Computed values

r2SCAN meta-GGA run on Ir₃PtBe₄ in Im-3m, #229 finished: attenuation length at a wavelength of 30.4 nm from time-dependent DFT = 20.4 nm, attenuation length at a wavelength of 58.4 nm from time-dependent DFT = 5.5 nm, TDDFT reflectance at 30.4 nm = 1.36 %, TDDFT reflectance at 58.4 nm = 31.5 %
DFT-LDA run on Tc3Pt4B5 in P-6m2 finished: attenuation length at a wavelength of 30.4 nm from time-dependent DFT = 11.8 nm, attenuation length at a wavelength of 58.4 nm from time-dependent DFT = 4.7 nm, TDDFT reflectance at 30.4 nm = 1.54 %, TDDFT reflectance at 58.4 nm = 34.6 %
DFT-LDA run on UB₂C in R-3m, #166 finished: attenuation length at a wavelength of 30.4 nm from time-dependent DFT = 21.0 nm, attenuation length at a wavelength of 58.4 nm from time-dependent DFT = 9.3 nm, TDDFT reflectance at 30.4 nm = 2.27 %, TDDFT reflectance at 58.4 nm = 10.7 %
DFT-LDA run on MgHCl in Pnma, #62 finished: attenuation length at a wavelength of 30.4 nm from time-dependent DFT = 411.0 nm, attenuation length at a wavelength of 58.4 nm from time-dependent DFT = 21.1 nm, TDDFT reflectance at 30.4 nm = 0.13 %, TDDFT reflectance at 58.4 nm = 4.3 %, optical penetration depth at 30.4 nm divided by that at 58.4 nm = 19.5
DFT-LDA run on Li₂SiS₃ in Cmc2₁, #36 finished: attenuation length at a wavelength of 30.4 nm from time-dependent DFT = 422.2 nm, attenuation length at a wavelength of 58.4 nm from time-dependent DFT = 24.5 nm, TDDFT reflectance at 30.4 nm = 0.15 %, TDDFT reflectance at 58.4 nm = 6.2 %, optical penetration depth at 30.4 nm divided by that at 58.4 nm = 17.2
DFT-LDA run on TcPtB in R-3m, #166 finished: attenuation length at a wavelength of 30.4 nm from time-dependent DFT = 11.0 nm, attenuation length at a wavelength of 58.4 nm from time-dependent DFT = 4.5 nm, TDDFT reflectance at 30.4 nm = 1.56 %, TDDFT reflectance at 58.4 nm = 32.9 %
DFT-LDA run on NaOsCl6 in R-3 finished: attenuation length at a wavelength of 30.4 nm from time-dependent DFT = 90.6 nm, attenuation length at a wavelength of 58.4 nm from time-dependent DFT = 9.9 nm, TDDFT reflectance at 30.4 nm = 0.31 %, TDDFT reflectance at 58.4 nm = 10.1 %, optical penetration depth at 30.4 nm divided by that at 58.4 nm = 9.2
DFT-LDA run on AcHS in P4/nmm finished: attenuation length at a wavelength of 30.4 nm from time-dependent DFT = 74.4 nm, attenuation length at a wavelength of 58.4 nm from time-dependent DFT = 9.1 nm, TDDFT reflectance at 30.4 nm = 0.52 %, TDDFT reflectance at 58.4 nm = 7.4 %, optical penetration depth at 30.4 nm divided by that at 58.4 nm = 8.2
DFT-LDA run on EuAl₂O(BO₃)₂ in R32, #155 finished: attenuation length at a wavelength of 30.4 nm from time-dependent DFT = 22.9 nm, attenuation length at a wavelength of 58.4 nm from time-dependent DFT = 11.1 nm, TDDFT reflectance at 30.4 nm = 0.82 %, TDDFT reflectance at 58.4 nm = 5.0 %
DFT-LDA run on K₂SCl₆ in Fm-3m, #225 finished: attenuation length at a wavelength of 30.4 nm from time-dependent DFT = 94.3 nm, attenuation length at a wavelength of 58.4 nm from time-dependent DFT = 9.2 nm, TDDFT reflectance at 30.4 nm = 0.54 %, TDDFT reflectance at 58.4 nm = 8.4 %, optical penetration depth at 30.4 nm divided by that at 58.4 nm = 10.2
DFT-LDA run on Li₂ThCl₆ in C2/m, #12 finished: attenuation length at a wavelength of 30.4 nm from time-dependent DFT = 106.7 nm, attenuation length at a wavelength of 58.4 nm from time-dependent DFT = 10.9 nm, TDDFT reflectance at 30.4 nm = 0.39 %, TDDFT reflectance at 58.4 nm = 6.5 %, optical penetration depth at 30.4 nm divided by that at 58.4 nm = 9.8
DFT-LDA run on RbEuS₄ in P4/nbm, #125 finished: attenuation length at a wavelength of 30.4 nm from time-dependent DFT = 42.8 nm, attenuation length at a wavelength of 58.4 nm from time-dependent DFT = 13.1 nm, TDDFT reflectance at 30.4 nm = 0.58 %, TDDFT reflectance at 58.4 nm = 6.0 %, optical penetration depth at 30.4 nm divided by that at 58.4 nm = 3.3
DFT-LDA run on C15 TaBe₂ finished: attenuation length at a wavelength of 30.4 nm from time-dependent DFT = 16.4 nm, attenuation length at a wavelength of 58.4 nm from time-dependent DFT = 16.0 nm, TDDFT reflectance at 30.4 nm = 0.69 %, TDDFT reflectance at 58.4 nm = 23.5 %
DFT-LDA run on RuOsB₄ in Pmm2, #25 finished: attenuation length at a wavelength of 30.4 nm from time-dependent DFT = 23.8 nm, attenuation length at a wavelength of 58.4 nm from time-dependent DFT = 5.4 nm, TDDFT reflectance at 30.4 nm = 1.47 %, TDDFT reflectance at 58.4 nm = 34.1 %
DFT-LDA run on RbAlO₂ in Fd-3m, #227 finished: attenuation length at a wavelength of 30.4 nm from time-dependent DFT = 26.3 nm, attenuation length at a wavelength of 58.4 nm from time-dependent DFT = 6.3 nm, TDDFT reflectance at 30.4 nm = 0.91 %, TDDFT reflectance at 58.4 nm = 15.2 %
r2SCAN meta-GGA run on ZrTiCH in P3m1 finished: attenuation length at a wavelength of 30.4 nm from time-dependent DFT = 7.7 nm, attenuation length at a wavelength of 58.4 nm from time-dependent DFT = 15.7 nm, TDDFT reflectance at 30.4 nm = 3.3 %, TDDFT reflectance at 58.4 nm = 9.7 %
DFT-LDA run on URe2B2C in Immm finished: attenuation length at a wavelength of 30.4 nm from time-dependent DFT = 27.5 nm, attenuation length at a wavelength of 58.4 nm from time-dependent DFT = 6.8 nm, TDDFT reflectance at 30.4 nm = 1.05 %, TDDFT reflectance at 58.4 nm = 19.2 %
DFT-LDA run on CsAlH₄ in I4₁/amd, #141 finished: attenuation length at a wavelength of 30.4 nm from time-dependent DFT = 153.1 nm, attenuation length at a wavelength of 58.4 nm from time-dependent DFT = 21.4 nm, TDDFT reflectance at 30.4 nm = 0.18 %, TDDFT reflectance at 58.4 nm = 3.6 %, optical penetration depth at 30.4 nm divided by that at 58.4 nm = 7.2
DFT-LDA run on BeS₂ in I-42d, #122 finished: attenuation length at a wavelength of 30.4 nm from time-dependent DFT = 259.2 nm, attenuation length at a wavelength of 58.4 nm from time-dependent DFT = 15.5 nm, TDDFT reflectance at 30.4 nm = 0.33 %, TDDFT reflectance at 58.4 nm = 14.4 %, optical penetration depth at 30.4 nm divided by that at 58.4 nm = 16.7
DFT-LDA run on TcRuSi2 in Fm-3m finished: attenuation length at a wavelength of 30.4 nm from time-dependent DFT = 23.3 nm, attenuation length at a wavelength of 58.4 nm from time-dependent DFT = 7.4 nm, TDDFT reflectance at 30.4 nm = 0.55 %, TDDFT reflectance at 58.4 nm = 36.6 %
DFT-LDA run on TlSCl7 in P3 finished: attenuation length at a wavelength of 30.4 nm from time-dependent DFT = 103.3 nm, attenuation length at a wavelength of 58.4 nm from time-dependent DFT = 14.7 nm, TDDFT reflectance at 30.4 nm = 0.16 %, TDDFT reflectance at 58.4 nm = 4.1 %, optical penetration depth at 30.4 nm divided by that at 58.4 nm = 7.0
DFT-LDA run on RaRuCl₆ in R-3m, #166 finished: attenuation length at a wavelength of 30.4 nm from time-dependent DFT = 131.6 nm, attenuation length at a wavelength of 58.4 nm from time-dependent DFT = 7.8 nm, TDDFT reflectance at 30.4 nm = 0.39 %, TDDFT reflectance at 58.4 nm = 16.9 %, optical penetration depth at 30.4 nm divided by that at 58.4 nm = 16.9
DFT-LDA run on RbBS8 in C2 finished: attenuation length at a wavelength of 30.4 nm from time-dependent DFT = 152.2 nm, attenuation length at a wavelength of 58.4 nm from time-dependent DFT = 13.5 nm, TDDFT reflectance at 30.4 nm = 0.32 %, TDDFT reflectance at 58.4 nm = 9.1 %, optical penetration depth at 30.4 nm divided by that at 58.4 nm = 11.3
DFT-LDA run on BaHCl in P4/nmm, #129 finished: attenuation length at a wavelength of 30.4 nm from time-dependent DFT = 88.1 nm, attenuation length at a wavelength of 58.4 nm from time-dependent DFT = 6.7 nm, TDDFT reflectance at 30.4 nm = 0.56 %, TDDFT reflectance at 58.4 nm = 15.1 %, optical penetration depth at 30.4 nm divided by that at 58.4 nm = 13.1